First-principles data

Task: estimate the PET-OMat-S (machine-learned potential) result for TiTaNb4N6 in P3m1.
Answer: Voigt–Reuss–Hill shear modulus 91.50 GPa, Young's modulus (Voigt–Reuss–Hill average) 245.6 GPa, C11 353.5 GPa, C12 179.5 GPa, C13 231.9 GPa and C33 350.1 GPa